Computed values

| Compound | Symmetry | Theory | Incompressibility [GPa] |
|---|---|---|---|
| PtGe3O8 | #15 | DFT (r2SCAN) | 255 |